compound, space group, theory, remark, ΔH_mix relative to TiP4 (Cmmm) and TiSb4 (Cmmm) [meV per atom]
TiSbP3, "Pm, #6", r2SCAN, doubtful: the cell and its end members may not have kept one structure, 59.69